First-principles data

| Crystal | Symmetry | Case | Theory | Δr(As) from the lattice site, q = +7 [Å] |
|---|---|---|---|---|
| α-Ga2O3 | R-3c | As on O's site | HSE06 | 2.07 |